DFT results

PBE run on CuLuSe2 (P3m1) finished: magnetization M = 0.00 μB per atom
r2SCAN run on Ni8FeMg2La (R-3m) finished: magnetization M = 0.49 μB per atom
r²SCAN fit to orders run on Fe2MnBa3O9 (P63mc), transition: Curie finished: TC^MFA (total-energy mapping) = 222 K, θCW (fit to energies of magnetic configurations) = -2 K, magnon bandwidth W from a fit to the energies of magnetic configurations = 69 meV, spin-wave stiffness constant from a fit to the energies of magnetic configurations = 111 meV Å²
TASK run on HgBaO2 (P63/mmc) finished: calculated band gap Eg = 3.63 eV
HSE06 run on MgBa3Si2O8 (P-3m1) finished: magnetization M = 0.00 μB per atom
HSE06 run on Li2VBr4 (Cmmm) finished: band gap narrowing due to parallel spin alignment (HSE06) = 0.31 eV, HSE06 band gap Eg for ferromagnetic ordering = 3.90 eV
r²SCAN+U+rVV10 run on TcMnLiBr6 (P312) finished: ρ_calc = 4.58 g/cc, E_hull (compound itself excluded from the hull) = 21 meV atom⁻¹
r²SCAN+U run on FeTa2O6 (iron(II) tantalate) (P42/mnm) finished: modulus of rigidity = 88 GPa, E-modulus = 231 GPa
r²SCAN+rVV10 run on N2H8MoCl6 (I4/mmm) finished: magnetization M = 0.00 μB per atom
HSE06 run on RbCaI3 (Pnma) finished: calculated minimum direct band gap = 4.53 eV
r2SCAN run on Mg2GaSi2N5 (P21) finished: magnetization M = 0.00 μB per atom
r2SCAN run on MnLiSb (P4222) finished: magnetization M = 0.00 μB per atom
PBE run on VN (vanadium mononitride) (P63/mmc) finished: calculated band gap Eg = 0.00 eV; vs experiment: VN (NaCl type, Fm-3m): band gap = 0 eV (a metal, no gap)
HSE06 run on MnLi2TeSe (I212121) finished: site magnetic moment (max.) = 4.40 μB, saturation magnetisation μ_0M_s = 0.00 T, energy by which FM order is favored over the best competing order = -48 meV per magnetic atom
r2SCAN run on Y2Hf2O7 (yttrium hafnate) (Cc) finished: ΔEf = -3.86 eV/atom
r2SCAN run on La2AgAl (P4/mmm) finished: atomic volume = 27.6 Å^3/atom